Ag3BO3 [R-3c], Be on B's site by r2SCAN with HSE06 band edges (remark: further charges may be stable) => transition level above valence band (0/-1) 0.86 eV, transition level below conduction band (0/-1) 1.35 eV